* Al3CoCu2 (P-3m1): r2SCAN calculated E_gap 0.00 eV
* AgSe2Sm (R-3m): PET-OMat-S (machine-learned potential) formation enthalpy -1.16 eV atom⁻¹